First-principles data

DFT-PBEsol gives tetragonal NbTaC2 (No. 123) (-0.75% uniaxial deformation along [110]) (remark: without LO-TO splitting) a highest phonon wavenumber at q = 0 (without LO–TO splitting) of 613 cm-1. PBE+D3 predicts that MgZnO2 (P3m1) (-1.5% uniaxial strain along [0001]) has a hole effective mass (harmonic mean over directions) of 1.077 m_e. rev-vdW-DF2 predicts that MoSn2S6 (R-3) (-1.5% uniaxial strain along [0001], other dimensions held) has a strain energy of 0.472 meV atom⁻¹ and an applied uniaxial stress (σ > 0 for tension) of -0.497 GPa. PET-OMAD-S (machine-learned potential) predicts that hexagonal silicon carbide (SiC) (No. 186) (ε_biax = +0.8% in the (0001) plane) has a strain energy of 2.324 meV atom⁻¹ and a mean in-plane stress σ∥ (positive = tensile) of 4.429 GPa.